Simulation summary

compound; symmetry; case; method; energy relative to the unstrained cell [meV/atom]; mean in-plane stress, positive in tension [GPa]
Lu2C2N4O; C2/c; -1% biaxial strain in the (001) plane; GGA-PBEsol; 2.037; -2.464